Compound, Case, Theory, Remark, Energy of the activated complex relative to the reactant in the gas phase [eV]
HCHO* dissociation into CH2* + O* on the Ru(0001) surface at an acac coverage of 2.5 nm⁻², "1.59 nm² cell, acac: acetylacetonate", r²SCAN+rVV10//rev-vdW-DF2, "the same calculation in rev-vdW-DF2 missed its lab check on clean surfaces' barriers; the barrier may be too high, as the path starts above the reactants' lowest state; any barrier to entering the layer is left out", -0.54